DFT results

With r2SCAN+rVV10, we obtain for hydroxylated monoclinic HfO2(001), with 7.6 bridging OH per nm², after replacing 0.9 OH per nm² by Br (surface unit cell of 1.05 nm²) a mean Bader charge of added Br bonded to 1 Hf of -0.71 e and a mean Br-Hf bond length for added Br bonded to 1 Hf of 2.804 angstrom. With r2SCAN+rVV10, we obtain for a rearranged configuration of F-bearing a-Al2O3 after F-for-O substitution (3.6 O nm⁻², 2 F per O) (surface unit cell of 1.11 nm²) (remark: a rebuilt layer, which a real surface needn't reach; one patch of a glass that a learned potential made) a mean Bader charge of added F bonded to 2 Al of -0.90 e and a mean F-Al bond length for added F bonded to 2 Al of 1.829 angstrom. With r2SCAN+rVV10, we obtain for initially clean Si(111)-(2×2) adatom–rest-atom surface after adsorption of 2.6 H atoms per nm² (surface unit cell of 1.53 nm²) (remark: a rebuilt layer, which a real surface needn't reach) a mean Bader charge of added H bonded to 1 Si of -0.66 e and a mean H-Si bond length for added H bonded to 1 Si of 1.496 angstrom. With r2SCAN+rVV10, we obtain for an originally pristine α-quartz SiO2(0001) siloxane surface that has adsorbed 4.9 HCl per square nanometer (surface unit cell of 1.44 nm²) (remark: a rebuilt layer, which a real surface needn't reach) a mean Bader charge of added Cl bonded to 1 Si of -0.78 e and a mean Cl-Si bond length for added Cl bonded to 1 Si of 2.062 angstrom.